Computed values

DD-PBE0 gives oxygen vacancy containing two hydrogen atoms, low-density amorphous InGaZnO4, 5.53 g/cc (mean over sites, Fermi level at the conduction band minimum, against ½O2 and ½H2) (remark: a learned potential made the glass; not checked against measurements) a formation energy (charge +2) of 3.65 eV and a formation energy (charge 0) of 3.46 eV.

r²SCAN gives a Zn atom (bonded to 4 O; 3.92 Å from the defect) at interstitial H (charge -1; as H on metal; nearest metals Zn at 1.7 Å, Zn at 1.7 Å, Zn at 2.5 Å, Zn at 2.7 Å and Zn at 2.8 Å) in indium zinc oxide (amorphous, 1 In per 3 Zn) (remark: not checked against measurements; a learned potential made the glass; usually not the lowest form at this charge; without the cell's charged background, about 0.2 eV higher per unit of positive charge; with the core hole its sign may differ) an initial-state Zn 1s binding-energy shift (relative to its element's mean in the defect-free film) of -0.14 eV and an initial-state Zn 1s binding-energy shift (relative to the same atom without the defect) of -0.04 eV.

HSE06 on r2SCAN geometries predicts that Li interstitial at the (111) intrinsic stacking fault in ZnTe [F-43m] (charge +1) (remark: not checked against measurements) has a segregation energy (on the lowest site in the fault, negative if bound, from the side of the polar fault on which the guest's energy is lower) of -0.032 eV.

rev-vdW-DF2 predicts that inward diffusion of H at the Si-terminated tetragonal WSi2(112) surface (1.2 H atoms/nm², from its most stable site up to 2.15 Å deep to that 2.15 to 4.3 Å deep) (remark: not checked against measurements) has an overall barrier (without zero-point energy) of 0.39 eV, a zero-point correction to the barrier of -0.02 eV and a rate prefactor (300 °C) of 8.6e+12 s⁻¹.

r2SCAN+rVV10 gives phosphorus-doped tetragonal HfO2 (P42/nmc), 12.5% of cation sites occupied by P, with compensating vacancies on 3.12% of cation sites (stress-free, one quasi-random Hf27P4O64 cell) (remark: not checked against measurements; the tetragonal cell is distorted, and is tetragonal only on average) a mean optical permittivity of 4.40.

ωB97X-D3(BJ) predicts that gaseous B(OiPr)3⁺ (doublet, rearranged, cation of: triisopropoxyborane) has a zero-point energy of 8.202 eV.

ωB97M-V/SMD//B3LYP-D4 predicts that aqueous Si(OH)2-O in the ring Si(OH)2O(Si(OH)2O)3 (before any attack on the bond shown by the dash) has a Si-O Wiberg bond order (bond to the leaving group) of 0.69, an intrinsic atomic orbital charge on the central Si of 1.97 e, an intrinsic atomic orbital charge on the leaving O of -1.02 e, a HOMO energy of -11.429 eV and a LUMO energy (may be a diffuse state) of 0.392 eV.

r²SCAN predicts that an additional O atom in a-Ru72B28 (in one cell, at the highest saddle of the easiest endless path, with nearby atoms Ru 1.94, Ru 1.95, Ru 2.00, Ru 2.46 Å away) (remark: a learned potential made the glass) has an imaginary vibrational frequency of O in the fixed host (lowest of three modes) of 223 cm⁻¹, a vibrational frequency of O in the fixed host (middle of three modes) of 562 cm⁻¹ and a vibrational frequency of O in the fixed host (highest of three modes) of 608 cm⁻¹.